We ran DFT-HSE06 on trigonal GaSiO3 (P-31m, #162) and found that its theoretical least direct gap is 5.49 eV and its theoretical band gap with spin-orbit coupling is 5.49 eV.
We ran DFT-HSE06 on Na2MgSnS4 (I-4) and found that its theoretical least direct gap is 3.49 eV.
When chalcopyrite ZnGeP2 (I-42d) is calculated with HSE06+D3, the theoretical least direct gap is 1.97 eV, the density is 4.28 g/cm³ and the energy above competing phases is -49 meV/atom. As measured, ZnGeP2 (I-42d) has a smallest direct gap of 2.34 eV (300 K, reflectance spectra) and a density of 4.17 g/cm³ (chalcopyrite).
We ran r2SCANh on trigonal Hg2CdTe2Se (P3m1, #156) and found that its theoretical least direct gap is 0.25 eV, its density is 7.12 g/cm³ and its energy above competing phases is 32 meV/atom.